Calculated properties

- RaAs$_2$O$_6$ [P-31m]: BEEF-vdW (remark: doubtful: it includes the strain energy of another functional's geometry) heat of formation -1.7 eV atom⁻¹
- Mn$_2$CoNi$_{12}$ [C2/m]: MACE-MPA-0 (machine-learned potential) heat of formation 0.0 eV atom⁻¹
- Al$_2$BP$_2$As [I-4m2], Sb substitutional on P, 1 of 18 replaced: PBEsol substitutional energy 1.2 eV
- Ba$_2$Au$_3$Zn$_4$Sn [P-4m2], neutral Zn vacancy (site 3 of 3), calculated in a cell of 30 atoms: PBEsol (remark: doubtful: it relaxed to a cell whose proportions differ from the given one's by over 8%) DOS near E$_F$ (about ±0.4 eV) 0.508 states/eV per atom
- TbTl3 [Pm-3m]: PBEsol+SOC (remark: not the ground state) DOS near E$_F$ (about ±0.4 eV) 1.772 states/eV per atom, largest local magnetic moment (spin contribution) 5.591 μB, maximum absolute site-resolved orbital moment m$_{orb}$ 1.795 μB
- MgZn$_5$S$_5$Se [Pm], neutral S vacancy (site 3 of 5), pure-element reservoirs, 24-atom supercell: r²SCAN+D4 ΔE$_f$ 4.4 eV
- Na2CdPbO4 [P2/m], Bi substituting for Pb, 1 in 4: r2SCAN (remark: doubtful) total spin magnetic moment of the cell 0.944 μB
- (10-10) NiCuAl$_4$ surface [P-3m1], slab thickness = 7.3 Å: r2SCAN ⟨d$_{NN}$⟩ 2.427 Å, film thickness (nucleus to nucleus) 6.885 Å, closest atom–atom distance 2.363 Å
- (10-10) Zr$_6$PdTe$_2$ surface [P-62m], slab thickness = 6.7 Å: r2SCAN ⟨d$_{NN}$⟩ 2.858 Å, film thickness (nucleus to nucleus) 4.722 Å, closest atom–atom distance 2.660 Å
- VCoGe [F-43m]: PBEsol atomic volume 13 A^3/atom
- ordered Sn$_{0.5}$Ge$_{0.5}$SSe [P2$_1$/m]: rev-vdW-DF2 (remark: doubtful: it includes the strain energy of another functional's geometry) heat of formation -0.3 eV atom⁻¹
- RbNaSe [P4/nmm], neutral antisite Na on the Rb sublattice, pure-element reservoirs, 24-atom supercell: MACE-MPA-0 (machine-learned potential) ΔE$_f$ 0.6 eV
- (10-10) Ba$_2$Pd$_6$CuP surface [R-3m], slab thickness = 7.8 Å: HISS (remark: doubtful: it includes the strain energy of another functional's geometry) specific surface energy 0.8 J m-2
- (100) K$_2$CdSnS$_4$ surface [I-4], slab thickness = 18.1 Å: r2SCAN CBM depth below vacuum 3.8 eV
- Nb$_{14}$VPt [P4/mmm], neutral Nb vacancy (site 3 of 5), pure-element reservoirs, 32-atom supercell: r2SCAN ΔE$_f$ 2.0 eV
- Y2BiO2 [I4/mmm], As substituting for Bi, 1 in 5: PBEsol unit-cell parameter a 3.834 Å, unit-cell parameter c 13.23 Å, average distance from the dopant site to its 20 nearest neighbors 3.744 Å, relative change in volume per atom -0.940 %
- (010) U$_2$SbAsSe$_2$ surface [P2$_1$/m], slab thickness = 8.0 Å: PBEsol specific surface energy 1.1 J m-2
- In$_2$GaAl$_3$P$_6$ [Pm], Sn substitutional on In (site 2 of 2), 1 of 4 replaced: mBEEF (remark: doubtful: it includes the strain energy of another functional's geometry) substitutional energy 1.6 eV
- K2TlBr3 [Immm], (001) surface, 20.9 Å film: MACE-MPA-0 (machine-learned potential) specific surface energy 0.2 J m-2
- (110) Rb$_2$TcCl$_2$I$_4$ surface [C2/m], slab thickness = 18.3 Å: r2SCAN specific surface energy 0.1 J m-2
- GdSi [Pnma]: PBEsol DOS near E$_F$ (about ±0.2 eV) 0.714 states/eV per atom, spin polarization near the Fermi level -29.10 %, largest local magnetic moment (spin contribution) 7.096 μB
- (100) CaRh$_2$GaSi surface [P4/nmm], slab thickness = 8.2 Å: r2SCAN vacuum work function 3.9 eV
- TiNbSi2As2 [P4mm]: OFR2 DOS near E$_F$ (about ±0.4 eV) 0.308 states/eV per atom
- Cu4Cd2SnSiS2Se6 [Cm]: r2SCAN heat of formation -0.5 eV atom⁻¹
- (11-20) Ti$_3$CrN$_4$ surface [R-3m], slab thickness = 7.4 Å: HSE06 (remark: doubtful: the result may have an error that comes from the set-up or the analysis) largest local magnetic moment (spin contribution) 2.635 μB
- CaYRhGa [Amm2], (010) surface, 4.0 Å film: PET-OMAD-S (machine-learned potential) specific surface energy 0.9 J m-2
- SnSi$_6$ [C2/m], neutral Si vacancy (site 6 of 6), 42-site supercell, μ_Sn at the Sn-rich limit: HSE06 (remark: doubtful: it includes the strain energy of another functional's geometry) ΔE$_f$ 2.8 eV
- Fe$_5$Si [P-3m1]: GAM DOS near E$_F$ (about ±0.4 eV) 0.692 states/eV per atom, spin polarization near the Fermi level -38.48 %, largest local magnetic moment (spin contribution) 2.588 μB
- ScTaFe$_4$ [F-43m], Zr substitutional on Ta, 1 of 4 replaced: r2SCAN unit-cell parameter a 6.971 Å, average distance from the dopant site to its 16 nearest neighbors 2.947 Å, relative change in volume per atom 1.325 %
- CsBiN [C2/m], As substitutional on N, 1 of 8 replaced: PET-OMAD-S (machine-learned potential) substitutional energy 1.5 eV
- PbSnSSe [Pm]: GAM (remark: doubtful: it includes the strain energy of another functional's geometry) heat of formation -0.3 eV atom⁻¹
- (001) Lu$_5$Ir$_2$ surface [C2/c], slab thickness = 3.5 Å: HSE06 (remark: doubtful: it includes the strain energy of another functional's geometry) specific surface energy 1.2 J m-2